Calculated properties

FeTiSbO6 (P42nm) was studied in r2SCAN+rVV10, where its quadrupole coupling eQV_zz of ¹²¹Sb equals 1.90 mm/s.

aurostibite (AuSb2) was studied in r2SCAN meta-GGA, where its quadrupole coupling eQV_zz of ¹²¹Sb equals 1.07 mm/s.